According to DFT (r2SCAN), a neutral N vacancy in Ta2BN [Cmcm] (N-rich) has a formation energy E_f of 2.62 eV.